Computed values

[r2SCAN ΔSCF on r2SCAN+rVV10 geometries] bare (111)-oriented palladium surface, Si atom (in SiH; bonded to H, and to 3 Pd of the surface) of the adsorbed product of the step SiH4 → SiH3* + H*, surface coverage 0.95 nm⁻² (remark: its lab check passed, but had no case like this; the product may have lower forms): Si 2p3/2 core-level binding energy (CLBE, Fermi-level reference, aligned to one measured peak) = 99.85 eV
[HSE06+D3(BJ)//r2SCAN+rVV10] a 4-atom Sb cluster on α-cristobalite SiO2(101) with 2.4 OSiMe3 and 2.4 OH per nm², unreacted with the surface (remark: the same calculation in r2SCAN+rVV10 missed its lab check; may include a change of the surface itself; the flat form isn't level): energy of the non-flat (heaped or upright) geometry referenced to the flat-lying geometry = -1.84 eV
[transition-state theory with Eckart tunneling on ωB97M-V//ωB97X-D3(BJ)] ReF6 + (CH3)3CNH2 → Re((CH3)3CNH)F5 + HF (protonolysis, gas phase) (remark: this method missed its lab check on rates; strong spin-orbit coupling is left out): log10 k at 100 °C (high-pressure limit, k in cm³ molecule⁻¹ s⁻¹) = -22.5, log10 k at 200 °C (high-pressure limit, k in cm³ molecule⁻¹ s⁻¹) = -21.1, log10 k at 300 °C (high-pressure limit, k in cm³ molecule⁻¹ s⁻¹) = -20.1, log10 k at 400 °C (high-pressure limit, k in cm³ molecule⁻¹ s⁻¹) = -19.4
[HSE06 hybrid DFT] interstitial oxygen near the interface between amorphous HfO2 and the underlying amorphous In3GaZn2O8, 4.3 Å into the amorphous In3GaZn2O8 from interface 2, bonded to 2 In + 2 Zn at charge +2, bonded to 3 In + 1 Zn at charge -2, Fermi level at the VBM of amorphous In3GaZn2O8, against O2 molecules (remark: one site in one model; the defect moves or rebonds away from this site; its depth differs with its charge; not checked against measurements): defect formation energy in charge state +2 = -0.89 eV
[r2SCAN+rVV10//rev-vdW-DF2] Al(CH3CH(CH2)CH3)2(iPr-amd) adsorbed on Al-terminated NiAl(100), iPr-amd: N,N'-diisopropylacetamidinate (remark: the same calculation in rev-vdW-DF2 missed its lab check): binding energy to the surface (negative if bound) = -2.28 eV, E_f (vs. Al(s), CH4(g), NH3(g), H2(g)) = 9.73 eV
[r2SCAN meta-GGA] indium-doped α-Ga2O3, R-3c, with In substituting for 1.56% of the Ga atoms (6.5×10²⁰ /cm³), periodic array of neutral dopants, at the undoped r2SCAN lattice, site symmetry 3 (remark: not checked against measurements): average In nearest-neighbor distance = 2.127 Å, minimum nearest-neighbor bond length d_min of In = 2.052 Å, max. In NN distance = 2.201 Å, In off-center displacement = 0.08 Å, mean bond distance between the atom to be replaced and its first neighbours in the perfect host crystal = 1.999 Å
[r2SCAN+rVV10] initially bare Rh(111), after adsorbing 24.1 O per nm², 0.75 nm² cell (remark: a rebuilt layer, which a real surface needn't reach; r2SCAN+rVV10's magnetism here may be an artefact): back-bond scission count per cell = 48
[r2SCAN+rVV10] monoclinic (P21/c) HfO2 with Lu on 6.25% of the cation sites and compensating vacancies on 1.56% of the O sites, clamped to the polar phase's (111) plane at -2% biaxial strain, in its own lowest orientation, one quasi-random Hf30Lu2O63 cell (remark: not checked against measurements; the monoclinic phase is strongly distorted): energy difference from the polar Pca2_1 film, E − E_film(Pca2_1) = 14.9 meV per formula unit